Computed values

Br<sub>4</sub>PoZn<sub>3</sub> (space group #1)
functional: r²SCAN+rVV10
cell volume per atom: 30 Å³ per atom

CaGa<sub>2</sub>I<sub>4</sub> (space group #65)
functional: r²SCAN+rVV10
cell volume per atom: 38 Å³ per atom

Ca(HSeO<sub>3</sub>)<sub>2</sub>·H<sub>2</sub>O (space group #2)
functional: r²SCAN+rVV10
cell volume per atom: 11 Å³ per atom

N<sub>2</sub>NaNb (space group #122)
functional: r²SCAN+rVV10
cell volume per atom: 15 Å³ per atom